Computed values

| Formula | Symmetry | Theory | Volumetric mass density [g/cm3] | Energy relative to the most stable decomposition products [meV per atom] | Atomization energy per atom [eV atom⁻¹] | DOS at EF [per eV per atom] |
|---|---|---|---|---|---|---|
| La2Pd2Se | P-3m1 | r²SCAN | 7.00 | 240 | 4.90 | 0.27 |
| Cs2RbTh6Ga14 | P6/mmm | r2SCAN+rVV10 | 7.12 | 31 | 4.20 | 0.27 |
| RbSc15O4 | P-6m2 | r²SCAN | 3.30 | 76 | 4.84 | 0.47 |
| Nb4W9Se26 | P-62c | r2SCAN+rVV10 | 7.99 | 22 | 5.15 | 0.27 |